DFT results

DD-PBE0 on HSE06 geometries predicts that Si-site Pt (Pt_Si) in 4H-silicon carbide (P6_3mc) (4H polytype, charge -2, spin 1, on the hexagonal site of Si, about C3v symmetry, nucleus: C with 4 Si at 1.87 to 1.91 Å, 4.8 Å from the atom with the most spin, mean of 3 alike) (remark: the ground state is unsure) has an isotropic ¹³C hyperfine coupling a of 2.41 MHz, an axial ¹³C hyperfine coupling b (A∥ = a + 2b) of 0.48 MHz and a net spin on the atom (in its Voronoi cell) of 0.008 electrons.

HSE06 predicts that the O–O complex (O_C–O_C) in cubic diamond (carbon) (charge +1, spin 1/2, about Cs symmetry, nucleus: C with 4 C at 1.53 to 1.55 Å, 2.33 Å from the atom with the most spin, mean of 2 alike) has an isotropic ¹³C hyperfine coupling a of 43.6 MHz, an axial ¹³C hyperfine coupling b (A∥ = a + 2b) of 4.35 MHz, a net spin on the atom (in its Voronoi cell) of 0.039 electrons, a net s spin on the atom (in its PAW sphere) of 0.006 electrons and a net p spin on the atom (in its PAW sphere) of 0.020 electrons.